Within r²SCAN, the neutral beryllium vacancy in tetragonal KBe4P3 (space group P4/mmm, no. 123) is found to have a vacancy-induced change in total magnetic moment of 0.00 μ_B.